Simulation summary

Zn-Ge co-doped wurtzite AlN with 12.5% Zn and 12.5% Ge on the cation sites, stress-free, Al36Zn6Ge6N48 SQS supercell, one configuration | r2SCAN+rVV10 | mean Born effective charge of Al (perpendicular to c): 2.58 e | mean Born effective charge of Al (along c): 2.71 e | mean Born effective charge of Ge (perpendicular to c): 3.06 e | mean Born effective charge of Ge (along c): 3.22 e | mean Born effective charge of Zn (perpendicular to c): 1.78 e | mean Born effective charge of Zn (along c): 1.94 e
boron-doped zinc blende GaN, 2.08 at.% on the cation sublattice, stress-free, Ga47BN48 SQS supercell, one configuration | r2SCAN+rVV10 | mean Bader charge of Ga: 1.65 e | mean Bader charge of B: 2.20 e | mean Bader charge of N: -1.67 e